formula	space group	functional	result
hexagonal CaRh₃Ga₂	P6/mmm, #191	DFT-r2SCAN	field gradient Vzz (Ca) 0.65 ×10²¹ V/m²; field gradient's asymmetry (Ca) 0.00; quadrupole coupling size (Ca) 0.644 MHz; highest NQR line (Ca) 0.138 MHz; field gradient Vzz (Rh) -6.47 ×10²¹ V/m²; field gradient's asymmetry (Rh) 0.80
orthorhombic Na₂Ca₂(CO₃)₃	Amm2, #38	DFT-r2SCAN	field gradient Vzz (Ca) -0.79 ×10²¹ V/m²; field gradient's asymmetry (Ca) 0.92; quadrupole coupling size (Ca) 0.778 MHz; highest NQR line (Ca) 0.152 MHz
triclinic C₁₆H₁₀BrF₃N₂O	P-1, #2	r2SCAN+rVV10	field gradient Vzz (O) -17.5 ×10²¹ V/m²; field gradient's asymmetry (O) 0.22; quadrupole coupling size (O) 10.8 MHz; highest NQR line (O) 3.21 MHz; field gradient Vzz (Br) 73.5 ×10²¹ V/m²; field gradient's asymmetry (Br) 0.12
monoclinic TiAs₂O₇	P2₁/c, #14	DFT-r2SCAN	field gradient Vzz (Ti) 1.29 ×10²¹ V/m²; field gradient's asymmetry (Ti) 0.93; quadrupole coupling size (Ti) 7.69 MHz; highest NQR line (Ti) 1.50 MHz
tetragonal La₂Pd₄GeSb₃	P-4m2, #115	DFT-r2SCAN	field gradient Vzz (La) 1.47 ×10²¹ V/m²; field gradient's asymmetry (La) 0.70; quadrupole coupling size (La) 7.35 MHz; highest NQR line (La) 1.49 MHz; field gradient Vzz (Ge) -10.4 ×10²¹ V/m²; field gradient's asymmetry (Ge) 0.00
CaYbInS4	Pnma	r2SCAN+rVV10	field gradient Vzz (Ca) 0.21 ×10²¹ V/m²; field gradient's asymmetry (Ca) 0.89; quadrupole coupling size (Ca) 0.204 MHz; highest NQR line (Ca) 0.040 MHz; field gradient Vzz (In) 6.02 ×10²¹ V/m²; field gradient's asymmetry (In) 0.83
tetragonal CaAu₂Br₈	I422, #97	r2SCAN+rVV10	field gradient Vzz (Ca) 0.96 ×10²¹ V/m²; field gradient's asymmetry (Ca) 0.00; quadrupole coupling size (Ca) 0.944 MHz; highest NQR line (Ca) 0.202 MHz; field gradient Vzz (Br) 58.7 ×10²¹ V/m²; field gradient's asymmetry (Br) 0.24
triclinic Ba₄YPu₃O₁₂	P-1, #2	r2SCAN+U	field gradient Vzz (Y) 4.44 ×10²¹ V/m²; field gradient's asymmetry (Y) 0.10
pyrochlore La₂Ir₂O₇	-	DFT-r2SCAN	field gradient Vzz (La) -19.1 ×10²¹ V/m²; field gradient's asymmetry (La) 0.05; quadrupole coupling size (La) 95.2 MHz; highest NQR line (La) 20.4 MHz
triclinic Cu₄Au₃Zn₂	P-1, #2	DFT-r2SCAN	field gradient Vzz (Zn) 2.09 ×10²¹ V/m²; field gradient's asymmetry (Zn) 0.27; quadrupole coupling size (Zn) 6.16 MHz; highest NQR line (Zn) 1.82 MHz
Zr3GeCN	P-3m1	DFT-r2SCAN	field gradient Vzz (N) -0.36 ×10²¹ V/m²; field gradient's asymmetry (N) 0.00; quadrupole coupling size (N) 0.177 MHz; highest NQR line (N) 0.133 MHz
FeCo7Rh2	P-1	DFT-r2SCAN	field gradient Vzz (Fe) -1.21 ×10²¹ V/m²; field gradient's asymmetry (Fe) 0.73; field gradient Vzz (Rh) 0.65 ×10²¹ V/m²; field gradient's asymmetry (Rh) 0.44